{"formula": "Br1 In2 Sb1", "sg": "P-6m2", "xc": "rev-vdW-DF2", "a [Å]": 4.532, "c [Å]": 18.28, "theoretical density [g/cm^3]": 4.405, "average nearest-neighbor distance [Å]": 2.909}
{"formula": "Ge1 N8 Si5", "sg": "Pm", "xc": "DFT-PBE", "bulk elastic modulus [GPa]": 223}
{"formula": "MoSTe", "sg": "P-3m1", "xc": "GW (G0W0 from LDA)", "computed VBM–CBM gap [eV]": 0.58}
{"formula": "O5 Ta2", "sg": "Cmmm", "case": "relaxed from P2/m", "xc": "DFT (r2SCAN)", "remark": "without LO-TO splitting", "ω_max(Γ) [cm⁻¹]": 858}
{"formula": "Ge2 S1 Sn2 Te3", "sg": "Cm", "case": "-1% (010) biaxial strain", "xc": "DFT-PBE", "distance from tin to the furthest atom in its first coordination sphere [Å]": 3.326, "strain along the (010) plane normal [%]": 0.501}
{"formula": "Mo1 Ti1", "sg": "R-3m", "xc": "DFT (r2SCAN)", "atomic volume [Å³ per atom]": 16.2}
{"formula": "Fe2 O6 Sr1 Zr1", "sg": "P4/mmm", "xc": "rigid-ion Morse (force field)", "remark": "without LO-TO splitting", "ω_max(Γ) [cm⁻¹]": 885}
{"formula": "Bi1 Cu3 P1", "sg": "Pmm2", "xc": "PET-MAD-S 1.6 (machine-learned potential)", "remark": "doubtful: it relaxed to a cell whose proportions differ from the given one's by over 8%; without LO-TO splitting", "ω_max(Γ) [cm⁻¹]": 387}